Computed values

Compound; Space group; Functional; Reflectance (450 nm) [%]; Reflectance (550 nm) [%]; Reflectance (633 nm) [%]; Reflectance (650 nm) [%]
PdNi3Te8; C2/m; r2SCAN+rVV10; 52; 57; 57; 58
Ga2PtIr; P4/mmm; r2SCAN meta-GGA; 44; 51; 54; 55
Pd2NiSc3; P-3m1; r2SCAN meta-GGA; 29; 41; 51; 53
YAg6Al6; Immm; r2SCAN meta-GGA; 62; 65; 65; 64
Sn2PtSr; P21/m; r2SCAN meta-GGA; 47; 46; 42; 43
ZnCdAsBr; R3m; r2SCAN+rVV10; 26; 26; 27; 26
Cu3IrY4; Pmm2; r2SCAN meta-GGA; 48; 53; 57; 58
ordered ScGa1.5Al1.5; Pmmm; r2SCAN meta-GGA; 68; 66; 61; 60
Sn3PtCa4; Pmm2; r2SCAN meta-GGA; 39; 47; 45; 44
Ga8Rh3Tb3; Immm; r2SCAN meta-GGA; 51; 51; 53; 53
Pt2NbTi5; P-4m2; r2SCAN meta-GGA; 58; 65; 66; 66
Pt2Zr2Mg3; R-3m; r2SCAN meta-GGA; 49; 50; 47; 47
GaRhLa; Pnma; r2SCAN meta-GGA; 51; 54; 52; 51
Ru2CaSi2; I4/mmm; r2SCAN meta-GGA; 40; 49; 48; 49
AuNi3Ca2Ge4; P-4m2; r2SCAN meta-GGA; 44; 53; 60; 61
PtNiSc2; Amm2; r2SCAN meta-GGA; 50; 56; 56; 56
Ti3NiIr2In2Ga; Amm2; r2SCAN meta-GGA; 53; 54; 56; 57
Zn4Pd3Ni; I4/mmm; r2SCAN meta-GGA; 50; 58; 61; 61
GaMnTi; P63/mmc; r2SCAN meta-GGA; 44; 53; 56; 56
ZnAuPt2Sc4; R-3m; r2SCAN meta-GGA; 24; 38; 53; 55
ZnAu2Mg2; P4/mbm; r2SCAN meta-GGA; 78; 85; 89; 89
ZrSnGe; Cmcm; r2SCAN meta-GGA; 55; 58; 56; 55
AlMo2V; P42/mmc; r2SCAN meta-GGA; 57; 58; 59; 59
SnMgTe2; R-3m; r2SCAN+rVV10; 50; 55; 49; 48
Y5Rh2Sb; I4/mcm; r2SCAN meta-GGA; 43; 46; 49; 49
SnPt2CaSi; P4/nmm; r2SCAN meta-GGA; 52; 61; 65; 66
Al5Mg7Ca; Imm2; r2SCAN meta-GGA; 80; 80; 80; 80
Hg2Au2RbCs; P-3m1; r2SCAN meta-GGA; 38; 30; 21; 18
SnIrCa; P-62m; r2SCAN meta-GGA; 51; 57; 61; 60
Sn3CaS4; Cmmm; r2SCAN meta-GGA; 43; 41; 41; 41
Ge2Te3; R-3m; r2SCAN+rVV10; 55; 41; 43; 43
Ga4Zn4Ag; I4/mmm; r2SCAN meta-GGA; 88; 86; 86; 86